When an O atom (bonded to 2 In and 1 Ga; 2.92 Å from the defect) at an O vacancy (charge 0; the missing O was bonded to 2 In and 2 Ga; nearest metals Ga at 1.0 Å, Ga at 2.2 Å, In at 2.2 Å, In at 2.8 Å and Ga at 3.2 Å) in amorphous In-Ga-O with In:Ga = 1:5 is calculated with DFT-r2SCAN (remark: not checked against measurements; a learned potential made the glass; with the core hole its sign may differ), the initial-state O 1s core-level binding energy shift relative to the O average in the defect-free film is -0.61 eV and the initial-state contribution to the O 1s binding energy shift, referenced to the same atom with no defect present is 0.03 eV. When an O atom (of a hydroxyl; neighbours Ga at 1.87 Å (which has 4 O), Zn at 2.00 Å (4 O); H at 0.966 Å; 0.97 Å from the defect) at interstitial H (charge +1; as a hydroxyl; nearest metals Ga at 2.4 Å, Zn at 2.6 Å, Ga at 3.2 Å, Zn at 3.4 Å and Zn at 3.6 Å) in amorphous Ga-Zn-O with Ga:Zn = 1:1 is calculated with DFT-r2SCAN (remark: not checked against measurements; a learned potential made the glass; includes a lasting rearrangement of the glass; without the cell's charged background, about 0.2 eV higher per unit of positive charge; with the core hole its sign may differ), the initial-state O 1s core-level binding energy shift relative to the O average in the defect-free film is 0.72 eV and the initial-state contribution to the O 1s binding energy shift, referenced to the same atom with no defect present is 1.01 eV. When an O atom (bonded to 3 In; 3.29 Å from the defect) at two interstitial H from a split H2 (charge 0; as one H on metal and a hydroxyl; the metals nearest to either H are In at 1.8 Å, Zn at 2.3 Å, In at 2.6 Å, In at 2.8 Å and In at 3.2 Å) in amorphous In-Zn-O with In:Zn = 5:1 is calculated with DFT-r2SCAN (remark: not checked against measurements; a learned potential made the glass; with the core hole its sign may differ), the initial-state O 1s core-level binding energy shift relative to the O average in the defect-free film is 0.05 eV and the initial-state contribution to the O 1s binding energy shift, referenced to the same atom with no defect present is 0.07 eV. We ran DFT-r2SCAN on an O vacancy holding one H (charge -1; with two electrons trapped on metals) in amorphous InGaZnO4 quenched at 270 K/ps (remark: not checked against measurements; a learned potential made the glass; without the cell's charged background, about 0.2 eV higher per unit of positive charge; with the core hole its sign may differ; most sites may ionize in a larger cell; some sites aren't minima in HSE06; some sites include a lasting rearrangement of the glass; most sites are probably less stable than at charge +1) and found that its average over 26 defect sites of the mean initial-state O 1s core-level binding-energy shift of O atoms within 4 Å of the defect, relative to the same atoms without the defect is -0.05 eV, its initial-state O 1s BE shift (avg. over O within 4 Å of the defect vs. same atoms without it, min. of 26 sites) is -0.25 eV and its O 1s core-level shift ΔE_B in the initial-state approximation, averaged over all O within 4 Å of the defect and referenced to those atoms without the defect (highest value among 26 sites) is 0.21 eV. We ran DFT-r2SCAN on an O atom (of a hydroxyl; neighbours Zn at 1.94 Å (which has 5 O), In at 2.19 Å (4 O), Ga at 2.32 Å (5 O); H at 0.988 Å; 0.99 Å from the defect) at interstitial H (charge -1; as a hydroxyl; nearest metals Zn at 2.4 Å, Zn at 2.4 Å, Ga at 2.6 Å, In at 2.7 Å and Ga at 3.0 Å) in amorphous In-Ga-Zn oxide (In:Ga:Zn = 1:3:6) (remark: not checked against measurements; a learned potential made the glass; metals trap two of the electrons, and in HSE06 such forms are almost never as stable as charge +1; includes a lasting rearrangement of the glass; without the cell's charged background, about 0.2 eV higher per unit of positive charge; with the core hole its sign may differ) and found that its initial-state O 1s core-level binding energy shift relative to the O average in the defect-free film is -0.09 eV and its initial-state contribution to the O 1s binding energy shift, referenced to the same atom with no defect present is 0.28 eV. When an O atom (bonded to 1 In and 3 Zn; 3.19 Å from the defect) at an O vacancy (charge +2; the missing O was bonded to 1 In and 3 Zn; nearest metals Zn at 2.3 Å, Zn at 2.3 Å, Zn at 2.5 Å, In at 2.5 Å and Zn at 3.1 Å) in amorphous In-Zn oxide (In:Zn = 1:3) is calculated with DFT-r2SCAN (remark: not checked against measurements; a learned potential made the glass; includes a lasting rearrangement of the glass; without the cell's charged background, about 0.2 eV higher per unit of positive charge; with the core hole its sign may differ), the initial-state O 1s core-level binding energy shift relative to the O average in the defect-free film is 0.29 eV and the initial-state contribution to the O 1s binding energy shift, referenced to the same atom with no defect present is 0.12 eV. We ran DFT-r2SCAN on an O atom (bonded to 3 Ga; 2.76 Å from the defect) at interstitial H (charge -1; as H on metal; nearest metals Ga at 1.8 Å, In at 2.0 Å, In at 2.1 Å, Ga at 3.0 Å and Ga at 3.6 Å) in amorphous In-Ga-O with In:Ga = 1:2 (remark: not checked against measurements; a learned potential made the glass; usually not the lowest form at this charge; without the cell's charged background, about 0.2 eV higher per unit of positive charge; with the core hole its sign may differ) and found that its initial-state O 1s core-level binding energy shift relative to the O average in the defect-free film is -0.07 eV and its initial-state contribution to the O 1s binding energy shift, referenced to the same atom with no defect present is -0.08 eV. When an O atom (bonded to 1 Ga and 2 Zn; 3.31 Å from the defect) at an O vacancy holding one H (charge +1; as H on metal; the missing O was bonded to 2 In, 1 Ga and 1 Zn; nearest metals In at 2.0 Å, In at 2.1 Å, Ga at 2.7 Å, Zn at 2.9 Å and Zn at 3.0 Å) in a-In–Ga–Zn–O with cation ratio In:Ga:Zn = 3:2:1 is calculated with DFT-r2SCAN (remark: not checked against measurements; a learned potential made the glass; without the cell's charged background, about 0.2 eV higher per unit of positive charge; with the core hole its sign may differ), the initial-state O 1s core-level binding energy shift relative to the O average in the defect-free film is -0.41 eV and the initial-state contribution to the O 1s binding energy shift, referenced to the same atom with no defect present is 0.01 eV. When an O atom (bonded to 3 Ga; 3.44 Å from the defect) at an O vacancy holding one H (charge +1; as H on metal; the missing O was bonded to 2 Ga and 2 Zn; nearest metals Zn at 1.9 Å, Ga at 1.9 Å, Zn at 2.4 Å, Ga at 2.4 Å and Zn at 3.4 Å) in amorphous Ga-Zn oxide (Ga:Zn = 2:1) is calculated with DFT-r2SCAN (remark: not checked against measurements; a learned potential made the glass; without the cell's charged background, about 0.2 eV higher per unit of positive charge; with the core hole its sign may differ), the initial-state O 1s core-level binding energy shift relative to the O average in the defect-free film is 0.45 eV and the initial-state contribution to the O 1s binding energy shift, referenced to the same atom with no defect present is -0.05 eV. We ran DFT-r2SCAN on an O atom (bonded to 4 In; 3.88 Å from the defect) at interstitial H (charge -1; as a hydroxyl; nearest metals In at 2.4 Å, In at 2.5 Å, In at 2.7 Å, In at 2.9 Å and In at 2.9 Å) in non-crystalline In2O3 (remark: not checked against measurements; a learned potential made the glass; it may ionize in a larger cell; metals trap two of the electrons, and in HSE06 such forms are almost never as stable as charge +1; includes a lasting rearrangement of the glass; without the cell's charged background, about 0.2 eV higher per unit of positive charge; with the core hole its sign may differ) and found that its initial-state O 1s core-level binding energy shift relative to the O average in the defect-free film is 0.25 eV and its initial-state contribution to the O 1s binding energy shift, referenced to the same atom with no defect present is 0.21 eV.